Simulation summary

Q: What does GGA-PBEsol give for Ir2PtNaO6 [Cmmm, #65]?
A: The magnetization M is 0.00 μB/atom.

Task: estimate the r²SCAN+rVV10 result for MoSi2N4 [P6_3/mmc, #194].
Answer: magnetization M 0.00 μB/atom

Task: estimate the HSE06+D3 result for zinc tin antimonide (ZnSnSb2) [I-42d, #122].
Answer: magnetization M 0.00 μB/atom

Q: What does r²SCAN give for NbCr2N3 [P6_3/mmc, #194]?
A: The magnetization M is 0.00 μB/atom.